Computed values

BAs (F-43m) at 6.25% Se occupancy of the As site (2.3×10²¹ Se atoms per cm³), periodic array of neutral dopants, at the undoped r2SCAN lattice, no spin-orbit coupling by HSE06 on r2SCAN geometries (remark: not checked against measurements) → band velocity relative to the undoped band's (corrected for the array's band folding, at the Fermi surface) 0.99, spectral weight kept by the unfolded band (at the Fermi surface) 90 %, share of the band on Se (at the Fermi surface) 8.3 %, share of the band on the replaced atom before doping (at the Fermi surface) 3.5 %
F-43m InSb host with selenium incorporated at 6.25% of the antimony lattice positions (9.0×10²⁰ cm⁻³), periodic array of neutral dopants, at the undoped r2SCAN+rVV10 lattice, no spin-orbit coupling by r2SCAN (remark: not checked against measurements) → band velocity relative to the undoped band's (corrected for the array's band folding, at the Fermi surface) 0.94, spectral weight kept by the unfolded band (at the Fermi surface) 75 %, share of the band on Se (at the Fermi surface) 4.6 %, share of the band on the replaced atom before doping (at the Fermi surface) 2.9 %
O-substituted Si3Ge (P-4m2, 6.25% of Ge atoms replaced, dopant density 7.5×10²⁰ cm⁻³), ordered alloy, periodic array of neutral dopants, at the undoped r2SCAN lattice, site symmetry mm2, no spin-orbit coupling by r2SCAN (remark: not checked against measurements) → band velocity relative to the undoped band's (corrected for the array's band folding, conduction band, at the level that one electron per dopant would reach) 0.88, spectral weight kept by the unfolded band (conduction band, at the level that one electron per dopant would reach) 80 %, share of the band on O (conduction band, at the level that one electron per dopant would reach) 1.7 %, share of the band on the replaced atom before doping (conduction band, at the level that one electron per dopant would reach) 1.7 %
cubic SrTiO3 (Pm-3m) with Ge/(Ge+Ti) = 12.5% (2.1×10²¹ cm⁻³), periodic array of neutral dopants, at the undoped r2SCAN lattice, no spin-orbit coupling by LAK on r2SCAN geometries (remark: not checked against measurements) → band velocity relative to the undoped band's (corrected for the array's band folding, conduction band, at the level that one electron per dopant would reach) 0.96, spectral weight kept by the unfolded band (conduction band, at the level that one electron per dopant would reach) 87 %, share of the band on Ge (conduction band, at the level that one electron per dopant would reach) 0.1 %, share of the band on the replaced atom before doping (conduction band, at the level that one electron per dopant would reach) 12 %
3C-SiC (F-43m) with Se on 1.56% of the C sites (7.6×10²⁰ cm⁻³), periodic array of neutral dopants, at the undoped r2SCAN lattice, no spin-orbit coupling by LAK on r2SCAN geometries (remark: not checked against measurements; the mass is rough, as the band is strongly mixed) → band velocity relative to the undoped band's (corrected for the array's band folding, at the Fermi surface) 1.01
F-43m AlP host with zinc incorporated at 1.56% of the aluminum lattice positions (3.8×10²⁰ cm⁻³), periodic array of neutral dopants, at the undoped r2SCAN lattice, no spin-orbit coupling by r2SCAN (remark: not checked against measurements) → band velocity relative to the undoped band's (corrected for the array's band folding, at the Fermi surface) 0.89, spectral weight kept by the unfolded band (at the Fermi surface) 76 %, share of the band on Zn (at the Fermi surface) 4.2 %, share of the band on the replaced atom before doping (at the Fermi surface) 0.2 %
F-43m CdTe host with phosphorus incorporated at 3.12% of the tellurium lattice positions (4.5×10²⁰ cm⁻³), periodic array of neutral dopants, at the undoped r2SCAN+rVV10 lattice, no spin-orbit coupling by LAK on r2SCAN geometries (remark: not checked against measurements) → band velocity relative to the undoped band's (corrected for the array's band folding, at the Fermi surface) 0.98, spectral weight kept by the unfolded band (at the Fermi surface) 95 %, share of the band on P (at the Fermi surface) 4.7 %, share of the band on the replaced atom before doping (at the Fermi surface) 2.6 %
F-43m InSb host with silicon incorporated at 3.12% of the indium lattice positions (4.5×10²⁰ cm⁻³), periodic array of neutral dopants, at the undoped r2SCAN+rVV10 lattice, no spin-orbit coupling by TASK on r2SCAN geometries (remark: not checked against measurements) → band velocity relative to the undoped band's (corrected for the array's band folding, at the Fermi surface) 1.01, spectral weight kept by the unfolded band (at the Fermi surface) 94 %, share of the band on Si (at the Fermi surface) 5.5 %, share of the band on the replaced atom before doping (at the Fermi surface) 1.5 %